| crystal | case | functional | density of states within about 0.2 eV of the Fermi energy [states/eV per atom] | energy difference ΔE with respect to the unstrained lattice [meV atom⁻¹] | average in-plane stress (σxx + σyy)/2 (tensile > 0) [GPa] |
|---|---|---|---|---|---|
| B1 ScN | under biaxial strain of +0.75% in the (110) plane | DFT (LDA) | 0.033 | 1.913 | 3.823 |